Calculated properties

Q: What does r2SCAN give for CaAl2O4 (space group P21/c)?
A: The electronic part of the relative permittivity (ε$_{el}$) is 2.82, the wavenumber of the softest optical phonon is 75 cm⁻¹, the maximum phonon frequency ω$_{max}$ at Γ (with NAC) is 934 cm⁻¹ and the Pekar factor 1/ε$_{∞}$ − 1/ε_0 is 0.249.